Calculated properties

Task: estimate the HISS result for rhombohedral PbB₂ZrO₆ (space group R3̄).
Answer: calculated widest band gap in the vicinity of the Fermi level 6.090 eV and calculated E_gap (HOMO-LUMO) 6.090 eV

Task: estimate the PET-OMat-S (machine-learned potential) result for FeCo5Ga4 (space group P4/mmm) (remark: without LO-TO splitting).
Answer: highest Γ-point phonon frequency 277 cm^-1

Task: estimate the vdW-DF-cx result for a zirconium-on-iron substitution (Zr_Fe) (site 1 of 2) in orthorhombic Fe₃O₄ (iron oxide) (space group Amm2) (1 of 18 replaced).
Answer: electronic DOS in a window of about ±0.4 eV centered on the Fermi energy 0.667 states/eV per atom, DOS spin polarization near E_F -17.40 %, total magnetic moment per cell 4.977 μ_B and maximum local spin moment 3.689 μ_B

Q: What does PBEsol give for the (100) surface of tetragonal InAu₇Ge₂ (indium gold germanide) (space group I4/mmm) (t_film = 6.5 Å)?
A: The electronic DOS in a window of about ±0.2 eV centered on the Fermi energy is 0.428 states/eV per atom.

Task: estimate the PET-MAD-S 1.6+D3(BJ) (machine-learned potential) result for the (010) surface of orthorhombic AgSnInSe₃ (silver tin indium selenide) (space group Cmcm) (t_film = 13.4 Å).
Answer: surface energy σ 0.32 J/m^2

Q: What does PBEsol give for orthorhombic Pt-Zn-Co compound PtZnCo₇ (space group Imm2)?
A: The density is 11.07 g/cm^3, the mean nearest-neighbour distance is 2.432 Å, the lattice parameter along the a axis is 3.548 Å, the cell parameter along the b axis is 7.569 Å, the c-axis length is 7.522 Å and the average bond length from Zn to its 12 closest atoms is 2.541 Å.

Q: What does r2SCAN give for neutral interstitial copper (Cuᵢ) in trigonal ordered Rb₀.₅K₂.₅As (space group P3m1) (24-atom supercell, elemental reference states)?
A: The E_f is 1.63 eV.

Q: What does rVV10 give for an isolated sheet of tetragonal MnCoSe₂ (manganese cobalt selenide) (space group P4̄m2) (2L) (remark: doubtful)?
A: The cleaving energy is 0.48 J/m^2.